DFT results

With r²SCAN on r²SCAN+rVV10 geometries, we obtain for a C atom (bonded to 2 C and N) of intact adsorbed aniline on ZnO(10-10) (wurtzite), fluorinated, 11.9 F per square nanometre (coverage 0.75 per nm²) (remark: the surface is metastable, as it has a lower form; a bond of the surface opens) a Q_Bader of C (ground state) of 0.25 e, a Bader charge on C in the core-hole state, including the charge of the hole of -0.89 e and a screening electrons gained by the adsorbate with the core hole (Bader count, which overstates charge transfer) of 0.10.

With r²SCAN on r²SCAN+rVV10 geometries, we obtain for a C atom (in C8H21N2Si; bonded to 3 H and C, and to W of the surface) of reacted SiH2(NEt2)2 (split into C8H21N2Si (on W) and H (on W)) on clean W(110) (coverage 0.67 per nm²) (remark: other products may be lower) a Q_Bader of C (ground state) of -0.09 e, a Bader charge on C in the core-hole state, including the charge of the hole of -1.12 e and a screening electrons gained by the adsorbate with the core hole (Bader count, which overstates charge transfer) of 0.61.

Calculations on a C atom (in C6H19N3OTa; bonded to 3 H and N; one of 6 alike) of the adsorbed product of the step O-Ta(NMe2)4* + H2O → O-Ta(NMe2)3(OH)* + HNMe2 (earlier: Ta(NMe2)5 binds at O-H and loses NMe2 as HNMe2) on hydroxylated monoclinic HfO2(-111) surface (2.3 terminal OH/nm², 2.3 bridging OH/nm²) (coverage 0.76 per nm²) with r²SCAN on r²SCAN+rVV10 geometries (remark: the product may have lower forms) yield a Q_Bader of C (ground state) of 0.35 e, a Bader charge on C in the core-hole state, including the charge of the hole of -0.74 e, a screening electrons gained by the adsorbate with the core hole (Bader count, which overstates charge transfer) of 0.14 and an initial-state C 1s CLS range over like atoms (max − min) of 0.42 eV.

With r²SCAN on r²SCAN+rVV10 geometries, we obtain for a C atom (in C12H29N3Ta; bonded to 3 H and C; one of 7 alike) of the adsorbed product of the step O-H* + Ta(NtBu)(NEt2)3 → O-Ta(NtBu)(NEt2)2* + HNEt2 on hydroxylated (-111) surface of monoclinic ZrO2 with 4.5 bridging OH groups per nm² (coverage 0.75 per nm²) (remark: the product may have lower forms) a Q_Bader of C (ground state) of 0.01 e, a Bader charge on C in the core-hole state, including the charge of the hole of -1.08 e, a screening electrons gained by the adsorbate with the core hole (Bader count, which overstates charge transfer) of 0.18 and an initial-state C 1s CLS range over like atoms (max − min) of 0.46 eV.

With r²SCAN on r²SCAN+rVV10 geometries, we obtain for a C atom (bonded to N and 3 C; one of 2 alike) of intact adsorbed SiH2(NHtBu)2 on Ru(0001) with 1 ML of H in fcc sites (coverage 0.63 per nm²) (remark: at best metastable, as a reacted form is lower; a charge-transfer final state, so the main line may lie higher) a Bader charge on C in the core-hole state, including the charge of the hole of -0.68 e and a screening electrons gained by the adsorbate with the core hole (Bader count, which overstates charge transfer) of 0.44.

Calculations on a C atom (bonded to 2 H and 2 C) of intact adsorbed EtCOOH on bare TiO2 anatase (101) surface (coverage 0.86 per nm²) with r²SCAN on r²SCAN+rVV10 geometries yield a Q_Bader of C (ground state) of 0.01 e, a Bader charge on C in the core-hole state, including the charge of the hole of -1.06 e and a screening electrons gained by the adsorbate with the core hole (Bader count, which overstates charge transfer) of 0.11.

Calculations on a C atom (bonded to 3 H and Ga; one of 3 alike) of intact adsorbed GaMe3 on β-Si3N4(0001) with 6.0 OH and 6.0 NH per nm² (coverage 0.67 per nm²) with r²SCAN on r²SCAN+rVV10 geometries (remark: the surface is metastable, as it has a lower form) yield a Q_Bader of C (ground state) of -0.41 e, a Bader charge on C in the core-hole state, including the charge of the hole of -1.21 e, a screening electrons gained by the adsorbate with the core hole (Bader count, which overstates charge transfer) of 0.07 and an initial-state C 1s CLS range over like atoms (max − min) of 0.44 eV.

Calculations on a surface C atom (bonded to 3 H, and to Cl of the adsorbate; 0.5 Å above the adsorbate-free surface's top heavy atom) beside reacted AlCl3 (split into AlCl2 (on O) and CH3Cl (with CH3 from the slab, with no bond to the surface)) on α-cristobalite SiO2(101) with 4.9 OCH3 per nm² (coverage 0.61 per nm²) with r²SCAN on r²SCAN+rVV10 geometries (remark: other products may be lower) yield a Q_Bader of C (ground state) of 0.09 e and a Bader charge on C in the core-hole state, including the charge of the hole of -0.88 e.

Calculations on a C atom (bonded to 2 F and C) of intact adsorbed hexafluorobutadiene on bare AlN(10-10) (coverage 1.08 per nm²) with r²SCAN on r²SCAN+rVV10 geometries (remark: at best metastable, as a reacted form is lower) yield a Q_Bader of C (ground state) of 1.37 e.

Calculations on a C atom (in CH3; bonded to 3 H, and to Pt of the surface; one of 3 alike) of the adsorbed product of the step AlMe2* → AlMe* + Me* (earlier: AlMe3 monomer dissociates at its bond to Me) on clean Pt(111) (coverage 0.94 per nm²) with r²SCAN on r²SCAN+rVV10 geometries (remark: one Me had left the Al atom beforehand, which the equation doesn't show; the program warned about the relaxation's electronic state; the product may have lower forms) yield a Q_Bader of C (ground state) of -0.14 e, a Bader charge on C in the core-hole state, including the charge of the hole of -1.06 e, a screening electrons gained by the adsorbate with the core hole (Bader count, which overstates charge transfer) of 0.78 and an initial-state C 1s CLS range over like atoms (max − min) of 0.16 eV.

With r²SCAN on r²SCAN+rVV10 geometries, we obtain for a C atom (in C2H5Zn; bonded to 3 H and C) of reacted ZnEt2 (split into C2H5Zn (on Ga and O) and C2H5 (on Ga)) on β-Ga2O3 (010) surface without adsorbates (coverage 0.73 per nm²) (remark: the surface is metastable, as it has a lower form; other products may be lower) a Q_Bader of C (ground state) of -0.04 e, a Bader charge on C in the core-hole state, including the charge of the hole of -1.10 e and a screening electrons gained by the adsorbate with the core hole (Bader count, which overstates charge transfer) of 0.20.

Calculations on the Sc-O pair (Sc_Si–O_i) in 4H-SiC in P63mc, hexagonal (4H polytype, charge -1, on the Si site with 4 C at 1.88 to 1.89 Å and the C site with 4 Si at 1.89 Å) with r²SCAN yield an avg. Bader charge (2 C sites, 3.1 Å from defect center) of -2.75 e, an avg. Bader charge (2 Si sites, 3.6 Å from defect center) of 2.75 e, a QTAIM charge of a single C atom 3.8 Å away from the defect centre of -2.71 e, a QTAIM charge of a single C atom 3.9 Å away from the defect centre of -2.74 e and a QTAIM charge of a single Si atom 4.0 Å away from the defect centre of 2.73 e.

With r²SCAN on r²SCAN+rVV10 geometries, we obtain for a C atom (bonded to 3 H and C) of intact adsorbed HNEtMe on bare TiN(100) (coverage 0.86 per nm²) (remark: the hole is probably overscreened in this small cell) a Bader charge on C in the core-hole state, including the charge of the hole of -1.16 e and a screening electrons gained by the adsorbate with the core hole (Bader count, which overstates charge transfer) of 0.59.

With r²SCAN on r²SCAN+rVV10 geometries, we obtain for a C atom (in C6H17HfN2O; bonded to 2 H, N and C; one of 2 alike) of the adsorbed product of the step O-Hf(NEtMe)3* + H2O → O-Hf(NEtMe)2(OH)* + HNEtMe (earlier: Hf(NEtMe)4 binds at O-H and loses NEtMe as HNEtMe) on La2O3(0001) (hexagonal, hydroxylated, 10.0 OH/nm²) (coverage 0.83 per nm²) (remark: one of several forms of this termination; the surface is metastable, as it has a lower form; the product may have lower forms; a little less sure, as it converged slowly) a Bader charge on C in the core-hole state, including the charge of the hole of -0.72 e and a screening electrons gained by the adsorbate with the core hole (Bader count, which overstates charge transfer) of 0.13.

With r²SCAN on r²SCAN+rVV10 geometries, we obtain for a C atom (in CH3Ga; bonded to 3 H and Ga) of the adsorbed product of the step O-H* + O-GaMe2* → (O)2GaMe* + CH4 (earlier: GaMe3 binds at O-H and loses Me as CH4) on hydroxylated rutile SnO2(110), with 4.7 terminal OH and 4.7 bridging OH per nm² (coverage 0.78 per nm²) (remark: the product may have lower forms) a Q_Bader of C (ground state) of -0.38 e, a Bader charge on C in the core-hole state, including the charge of the hole of -1.21 e and a screening electrons gained by the adsorbate with the core hole (Bader count, which overstates charge transfer) of 0.23.

With r²SCAN on r²SCAN+rVV10 geometries, we obtain for a C atom (in C2H5Al; bonded to 3 H and Al) of reacted AlMe2Cl (split into C2H5Al (on Ta), H (on Ta) and Cl (on Ta)) on clean Ta(110) (coverage 0.81 per nm²) (remark: other products may be lower; a charge-transfer final state, so the main line may lie higher) a Bader charge on C in the core-hole state, including the charge of the hole of -1.38 e and a screening electrons gained by the adsorbate with the core hole (Bader count, which overstates charge transfer) of 0.76.

Calculations on a C atom (bonded to 2 H, and to 2 Si and Ti of the surface) of intact adsorbed CH2 on TiSi2(001) (Strukturbericht C54, clean surface) (coverage 0.64 per nm²) with r²SCAN on r²SCAN+rVV10 geometries (remark: the thin slab distorts; the surface is metastable, as it has a lower form) yield a Q_Bader of C (ground state) of -1.36 e, a Bader charge on C in the core-hole state, including the charge of the hole of -1.68 e and a screening electrons gained by the adsorbate with the core hole (Bader count, which overstates charge transfer) of 0.56.

With r²SCAN on r²SCAN+rVV10 geometries, we obtain for a C atom (in C3H8N; bonded to 2 H, N and C) of reacted Hf(NEtMe)4 (split into C9H24HfN3 (on Mo and O) and C3H8N (on Mo)) on Mo(110), with half a layer of O in threefold hollows (2×1) (coverage 0.55 per nm²) (remark: other products may be lower) a Q_Bader of C (ground state) of 0.30 e, a Bader charge on C in the core-hole state, including the charge of the hole of -0.77 e and a screening electrons gained by the adsorbate with the core hole (Bader count, which overstates charge transfer) of 0.49.

Calculations on a C atom (bonded to 3 H and C; one of 3 alike) of intact adsorbed tBuNH2 on clean Rh(111) (coverage 1.01 per nm²) with r²SCAN on r²SCAN+rVV10 geometries yield a Q_Bader of C (ground state) of -0.04 e, a Bader charge on C in the core-hole state, including the charge of the hole of -1.12 e, a screening electrons gained by the adsorbate with the core hole (Bader count, which overstates charge transfer) of 0.36 and an initial-state C 1s CLS range over like atoms (max − min) of 0.21 eV.

Calculations on the C-Ga pair (C_As–Ga_As) in ZB GaAs (charge +1, atom: C with 4 Ga at 2.00 to 2.05 Å, part of the defect) with r²SCAN (remark: the ground state's spin is unsure) yield a QTAIM atomic charge of C in the ground state of -1.23 e.

Calculations on a C atom (bonded to 2 O and C) of intact adsorbed acetic acid on bare amorphous Al2O3 (coverage 0.90 per nm²) with r²SCAN on r²SCAN+rVV10 geometries (remark: one small patch, and a learned potential made the glass; at best metastable, as a reacted form is lower; less sure, as electrons probably drifted into a level that the hole pulls down) yield a Bader charge on C in the core-hole state, including the charge of the hole of 0.47 e and a screening electrons gained by the adsorbate with the core hole (Bader count, which overstates charge transfer) of 0.34.

With r²SCAN on r²SCAN+rVV10 geometries, we obtain for a C atom (bonded to 3 H and C; one of 3 alike) of intact adsorbed AlEt3 on clean (10-10) surface of GaN (coverage 1.01 per nm²) (remark: at best metastable, as a reacted form is lower) a Q_Bader of C (ground state) of -0.07 e, a Bader charge on C in the core-hole state, including the charge of the hole of -1.12 e, a screening electrons gained by the adsorbate with the core hole (Bader count, which overstates charge transfer) of 0.20 and an initial-state C 1s CLS range over like atoms (max − min) of 0.27 eV.

Calculations on a C atom (bonded to H and 2 C; C-C 1.34 to 1.48 Å; one of 2 alike) of intact adsorbed aniline on clean silicon (111) surface with its 2×2 adatom–rest-atom reconstruction (coverage 0.65 per nm²) with r²SCAN on r²SCAN+rVV10 geometries (remark: the real surface's full reconstruction is left out; less sure, as electrons probably drifted into a level that the hole pulls down) yield a Bader charge on C in the core-hole state, including the charge of the hole of -1.23 e and a screening electrons gained by the adsorbate with the core hole (Bader count, which overstates charge transfer) of 0.40.

Calculations on the C-vacancy pair (C_B–v_B) in h-BN (at the measured lattice, charge -2, atom: C with 3 N at 1.28 to 1.43 Å, part of the defect) with r²SCAN yield a QTAIM atomic charge of C in the ground state of 1.61 e.